Calculated properties

C16H8Cl3Cu2N4S4Se4 [P-1] by r2SCAN+rVV10 -> real part of the dielectric function at 633 nm 6.2, imaginary part of the relative permittivity at 633 nm 1.7
TaCrMn4 [F-43m] by DFT-r2SCAN -> real part of the dielectric function at 633 nm 1.7, imaginary part of the relative permittivity at 633 nm 26
Rb2IrBr2Cl4 [I4/mmm] by r2SCAN+rVV10 -> real part of the dielectric function at 633 nm 3.6, imaginary part of the relative permittivity at 633 nm 0.42
ZrNiIrIn [F-43m] by DFT-r2SCAN -> real part of the dielectric function at 633 nm 6.6, imaginary part of the relative permittivity at 633 nm 13